Computed values

| Crystal | Space group | Functional | Remark | Result |
|---|---|---|---|---|
| ordered GaTe0.5S0.5 | R3m, rhombohedral | PBEsol+D3(BJ) | - | orientationally averaged effective hole mass (harmonic average) 0.385 m_e |
| K2PtS2 | Cmc21, orthorhombic | rev-vdW-DF2 | - | orientationally averaged effective hole mass (harmonic average) 1.893 m_e |
| Cs4RbAgO2Te | P4/mmm | GGA-PBEsol | doubtful | orientationally averaged effective hole mass (harmonic average) 1.546 m_e |
| ordered Ga0.4Al0.6N | R3m, rhombohedral | r²SCAN | - | orientationally averaged effective hole mass (harmonic average) 0.649 m_e |
| half-Heusler TaCoSn | - | GGA-PBEsol | - | orientationally averaged effective hole mass (harmonic average) 1.218 m_e; G_VRH 92.72 GPa; Hill-averaged Young's modulus 237.8 GPa; elastic stiffness constant C11 332.8 GPa; elastic stiffness constant C12 106.5 GPa |
| BaInO6I | P312, trigonal | GGA-PBEsol | doubtful | orientationally averaged effective hole mass (harmonic average) 5.424 m_e |
| ScCuSe2 | P-3m1, trigonal | r²SCAN | - | orientationally averaged effective hole mass (harmonic average) 0.289 m_e |
| Tl2SnPbBr6 | R3, rhombohedral | BLYP | - | orientationally averaged effective hole mass (harmonic average) 0.458 m_e |
| CaTa2O6 | C2/m, monoclinic | PBEsol+U | doubtful | orientationally averaged effective hole mass (harmonic average) 1.371 m_e |
| Sn5S2Se2Te | R3m | r²SCAN | doubtful: the gap is so narrow that the bands may be inverted | orientationally averaged effective hole mass (harmonic average) 0.272 m_e |
| Li2YBiTe4 | P2/m, monoclinic | optB88-vdW | - | orientationally averaged effective hole mass (harmonic average) 0.278 m_e |
| Cs2SrSn2Se3S | Cm, monoclinic | r²SCAN | - | orientationally averaged effective hole mass (harmonic average) 0.633 m_e; Γ-point frequency of the computational cell's topmost phonon branch 230.3 cm^-1; Cs2SrSn2Se4–Cs2SrSn2S4 mixing energy (C2/m endmembers as reference) 4.023 meV atom⁻¹ |
| ordered Rb0.5K0.5SbS2 | C2, monoclinic | TASK | - | orientationally averaged effective hole mass (harmonic average) 1.431 m_e |
| Cs2KIrO6 | Fm-3m, cubic | TASK | doubtful | orientationally averaged effective hole mass (harmonic average) 6.968 m_e |
| ordered Ga0.2In0.8P0.4As0.6 | I-4m2, tetragonal | r²SCAN | - | orientationally averaged effective hole mass (harmonic average) 0.092 m_e |
| In4Al3P6Sb | Cm, monoclinic | optB88-vdW | - | orientationally averaged effective hole mass (harmonic average) 0.229 m_e |
| Y2VAsO8 | I-4m2, tetragonal | r²SCAN | doubtful | orientationally averaged effective hole mass (harmonic average) 3.854 m_e |
| CaAlGeH | P3m1 | TASK | - | orientationally averaged effective hole mass (harmonic average) 0.472 m_e |
| KRbAgRhF6 | F-43m, cubic | GGA-PBEsol | doubtful | orientationally averaged effective hole mass (harmonic average) 6.934 m_e |
| Na2In3Br2Cl3 | Cm | r²SCAN+SOC | doubtful | orientationally averaged effective hole mass (harmonic average) 1.579 m_e |
| Cd3PBr2Cl | Pm, monoclinic | GGA-PBEsol | - | orientationally averaged effective hole mass (harmonic average) 0.318 m_e; G_VRH 6.59 GPa; Hill-averaged Young's modulus 17.45 GPa; isotropic Poisson ratio (VRH) 0.323; longitudinal wave velocity of the polycrystalline aggregate 2.464 km/s |
| BaPb2O3 | Imma, orthorhombic | HLE16 | - | orientationally averaged effective hole mass (harmonic average) 0.995 m_e |
| Al2Ge2O7 | C2/m, monoclinic | GGA-PBEsol | doubtful | orientationally averaged effective hole mass (harmonic average) 1.806 m_e |
| Zr3S2Se4 | R3, rhombohedral | vdW-DF-C09 | - | orientationally averaged effective hole mass (harmonic average) 0.601 m_e |
| CaAl2SnO6 | R3, rhombohedral | r²SCAN+D3(BJ) | doubtful | orientationally averaged effective hole mass (harmonic average) 2.576 m_e |
| Mg2Zn2STe2Se | Pm | TASK | - | orientationally averaged effective hole mass (harmonic average) 0.530 m_e |
| ordered Sc0.8Ga0.2N | Immm, orthorhombic | LDA | doubtful: the gap is so narrow that the bands may be inverted | orientationally averaged effective hole mass (harmonic average) 0.396 m_e |
| K5AuO2Se | P4/mmm | BLYP | doubtful | orientationally averaged effective hole mass (harmonic average) 2.246 m_e |
| BiNbO4 | Cmc21, orthorhombic | GGA-PBEsol | - | orientationally averaged effective hole mass (harmonic average) 1.458 m_e |
| Al2IClBr4 | P1 | optB88-vdW | - | orientationally averaged effective hole mass (harmonic average) 1.231 m_e |
| CaSn2Te3 | P-3m1, trigonal | r²SCAN | - | orientationally averaged effective hole mass (harmonic average) 0.127 m_e |
| Cu2CdSiSe2Te2 | C2, monoclinic | GGA-PBEsol | - | orientationally averaged effective hole mass (harmonic average) 0.131 m_e; G_VRH 24.14 GPa; Hill-averaged Young's modulus 64.13 GPa; isotropic Poisson ratio (VRH) 0.329; longitudinal wave velocity of the polycrystalline aggregate 4.046 km/s |